Simulation summary

At the DFT-r2SCAN level, Ga16Co47Sc (space group Fmm2) shows a V/N of 12 Å³ per atom.